rev-vdW-DF2 predicts that MgCd₃Te₄ (Pmm2, orthorhombic) (+1.2% shear strain between [001] and [010]) has a calculated minimum direct band gap of 0.934 eV.
optB86b-vdW gives TiIr (Cmmm, orthorhombic) (-1.5% biaxial strain in the (001) plane) an electronic density of states near the Fermi level (within about 0.2 eV) of 0.794 states/eV per atom, a ⟨vF⟩ of 3.659 10⁵ m/s, an energy difference ΔE with respect to the unstrained lattice of 9.451 meV per atom and an average in-plane stress (σxx + σyy)/2 (tensile > 0) of -6.781 GPa.
DFT-r2SCAN predicts that InGa₂N₂As (Imm2, orthorhombic) (-1.5% biaxial strain in the (001) plane) has a largest As–ligand distance in the first coordination shell of 2.556 Å and a relative change in the (001) interplanar spacing of 1.945 %.
PET-OMat-S (machine-learned potential) predicts that Ca₆Mg₂Cu₃Ag (I4mm, tetragonal) has a K0 of 30 GPa.
DFT-PBEsol gives NbVMo (P3m1, trigonal) an elastic modulus C13 of 185.6 GPa, an elastic modulus C33 of 255.6 GPa, an elastic modulus C44 of 81.17 GPa, an orientationally averaged unscreened plasma frequency of 6.982 eV, an intraband plasma energy for polarisation parallel to the basal plane of 6.989 eV and a ħω_p,c of 6.970 eV.
DFT-PBEsol predicts that TiNb₂ (P6₃/mmc, hexagonal) (remark: doubtful: the cell and its end members may not have kept one structure) has a mixing energy relative to Ti and Nb in the P6/mmm structure of 0.250 meV per atom.
DFT (LDA) predicts that CsKIn2O2 (Cm) has a hole eff. mass (directional harmonic avg.) of 1.060 mₑ, a modulus of rigidity (Hill average) of 15.11 GPa, an E_Hill of 38.33 GPa, a polycrystalline Poisson's ratio ν (Hill average) of 0.269 and a polycrystalline longitudinal sound velocity of 3.089 km/s.
DFT-r2SCAN gives Cu₂HgSiSTeSe₂ (Cm, monoclinic) an average distance from Se to its 4 nearest neighbors of 2.477 Å and an average distance from Te to its 4 nearest neighbors of 2.612 Å.